Computed values

When Ge–Si bond oxidation by peracetic acid in water (Ge(GeH3)2(OH)–SiH3 cluster model of SiGe) (1 M etchant, +3 explicit H2O, multi-step oxidation) is calculated with ωB97M-V/C-PCM//B3LYP-D4 (remark: this method missed its lab check; the vibrations don't confirm a saddle; ωB97M-V's barriers for Ge and SiGe are far above those from measured etch rates), the Gibbs free energy barrier at 25 °C (largest rise from the reactants or any preceding minimum) is 79.0 kJ/mol and the log10(k_Eyring/s⁻¹) per bond at 25 °C with 1 mol/L etchant is -1.0. We ran optB88-vdW//r2SCAN+rVV10 on the reaction O-H* + MoCl5 → O-MoCl4* + HCl at a full inhibitor layer of acetylacetone (enol) (bound by Hacac + OH* → C5H7O2* + H2O; 3.3 per nm²), less one molecule per cell, on OH-terminated amorphous HfO2 (6.7 OH nm⁻²) (1.19 nm² of surface per supercell) (remark: not checked against measurements; one patch of a glass that a learned potential made) and found that its saddle-point energy relative to the isolated reactants is -0.29 eV, its transition-state energy relative to the adsorbed state is 0.68 eV, its change in transition-state energy due to the inhibitor (inhibited − uninhibited, most favorable site on each) is 1.59 eV, its ΔE, separated reactants → adsorbed products is -1.35 eV and its overall energy change of reaction from isolated reactants to isolated products is -1.25 eV. We ran PBEsol on r2SCAN geometries on Ti on Hf's site in HfN (Fm-3m) (remark: not checked against measurements) and found that its defect formation energy of dissolved Ti, chemical potentials fixed by bulk Ti and bulk Hf is 0.07 eV. We ran rev-vdW-DF2 on r2SCAN+rVV10 geometries on one Zr atom on free-standing graphene with a divacancy whose 4 rim atoms are replaced by N (remark: the same calculation in r2SCAN+rVV10 missed its lab check) and found that its maximum binding energy over all sites, relative to the free atom (positive = bound) is 8.94 eV, its transition-state energy for penetration relative to the free atom is -7.56 eV, its energy relative to an adatom on the pristine sheet at its deepest site is -6.79 eV and its saddle-point energy for permeation through the sheet, relative to an adatom on the pristine sheet is -5.41 eV.